Simulation summary

1. Hf0.5Zr0.5O2:Ge (Pca2₁, Ge on 6.25% of cation sites), biaxially strained (-1%) (001) film, single Hf15Zr15Ge2O64 SQS, coherent polarization reversal, O-crossing path through Pbcm (cation planes traversed): r2SCAN+rVV10 (remark: this method missed its lab check; real films switch at far lower fields) intrinsic coercive field from the path's steepest slope (forward) 16.8 MV/cm, intrinsic coercive field from the path's steepest slope (backward) 17.2 MV/cm
2. gas-phase negative ion formation via e⁻ + AsO2H → As(O)H⁻ + O: B2GP-PLYP-D3(BJ)//ωB97X-D3(BJ) (remark: not checked against measurements) thermochemical threshold energy at 0 K 2.32 eV
3. Ru2Al3 [I4/mmm], off-center C on Al's site, the 2a Al site: r2SCAN + defect scattering theory (remark: not checked against measurements) residual resistivity in the dilute limit (averaged over directions) 33.7 μΩ cm per at.%, residual resistivity in the dilute limit (along a) 20.5 μΩ cm per at.%, residual resistivity in the dilute limit (along c) 60.0 μΩ cm per at.%
4. wurtzite-type GaN, ε = 0% (biaxial), (0001) film, collective wurtzite-to-wurtzite inversion via the layered-hexagonal geometry: r2SCAN+rVV10 volume per cation site (at the transition state) 22.08 Å³, c/a ratio (at the transition state) 1.590, calculated band gap (at the transition state) 2.45 eV